First-principles data

| Compound | Space group | System | Functional | Remark | E_surf [J/m²] |
|---|---|---|---|---|---|
| PtHfSr(100) surface | P4/nmm | 11.7 Å thick film | r2SCAN+SOC | doubtful: it includes the strain energy of another functional's geometry | 1.23 |
| GaIn2Sr4(10-11) surface | R-3m | 9.5 Å thick film | PBEsol | - | 0.67 |
| AlAgLa4(110) surface | P4/mmm | 8.2 Å thick film | r2SCAN+rVV10 | - | 0.91 |
| PbMg2S3(11-20) surface | P-3m1 | 7.6 Å thick film | r²SCAN | - | 0.56 |
| Ti2Si(100) surface | I4/mcm | 9.1 Å thick film | PBEsol | - | 2.90 |
| Zn2BeS3(010) surface | Imm2 | 16.5 Å thick film | HSE06 | - | 0.51 |
| scheelite NbYO4(001) surface | - | 13.6 Å thick film | r2SCAN+D3(BJ) | - | 1.21 |
| LiNaSeO4(100) surface | I-4 | 5.3 Å thick film | r²SCAN | - | 0.26 |
| In4GaAs5 | I-4 | (100) surface, 9.5 Å film | r²SCAN | - | 0.87 |
| Ge4C(110) surface | C2/m | 14.4 Å thick film | AM05 | doubtful: it includes the strain energy of another functional's geometry | 0.89 |
| Cu3PdPt2(110) surface | P4/mmm | 3.9 Å thick film | r²SCAN | - | 1.95 |
| Cu8Ge(100) surface | I4/mmm | 7.6 Å thick film | PET-OMat-S (machine-learned potential) | - | 1.55 |